DFT results

## TiErGe, (001) thin film, approx. thickness 8 Å, Gd instead of the outermost Er
PBEsol+DMFT results
remark: 4f levels left out
calculated bandgap: 0.00 eV

## Y3Si (Pnma, no. 62)
HSE06 results
calculated bandgap: 0.00 eV

## Zr3HfCN3 (P4mm, no. 99), (110) slab, 11.4 Å thick
r2SCAN+SOC results
calculated bandgap: 0.00 eV

## MgPd3P, (010) film, about 8 Å thick (on the ordered crystal's own axes), with Li for the outermost Mg
HSE06 results
calculated bandgap: 0.00 eV

## Zr4SnC2Se (P-6m2)
HSE06 results
calculated bandgap: 0.00 eV

## MoVTi2C4 (R3m, no. 160)
HSE06 results
calculated bandgap: 0.00 eV

## Al2Ba3GeSi, (100) thin film, ~11 Å thick, indexed on the ordered crystal's axes, outermost Al replaced by Mg
HSE06 results
calculated bandgap: 0.00 eV

## PtSSe (Cm), sheet, 2 layers
HSE06+D3 results
calculated bandgap: 1.29 eV

## Sc2SiSe (R-3m, no. 166), (11-20) slab, 11.3 Å thick
HSE06 results
calculated bandgap: 0.00 eV

## BaMn3As3 (P63/m), (10-10) surface, 15.0 Å film
EV93 results
calculated bandgap: 0.00 eV

## ordered In0.5Ga0.5P0.5Sb0.5 (Pmm2, no. 25), (100) slab, 18.9 Å thick
HSE06 results
calculated bandgap: 0.87 eV

## VHf2Te6 (C2/m, no. 12), 2D form, number of layers: 2
PBEsol+DMFT results
calculated bandgap: 0.00 eV

## ZnIr5Ta4 (P4/mmm, no. 123), (110) slab, 8.1 Å thick
PBEsol results
calculated bandgap: 0.00 eV

## Al4HgSb4Te (Cm, no. 8)
HSE06 results
calculated bandgap: 1.58 eV

## ordered In0.75Al0.25Sb0.25P0.5As0.25 (Ima2, no. 46)
SCAN0 results
calculated bandgap: 1.52 eV

## Cr4Mo (I4/m, no. 87), (100) slab, 6.5 Å thick
r2SCAN+rVV10 results
calculated bandgap: 0.00 eV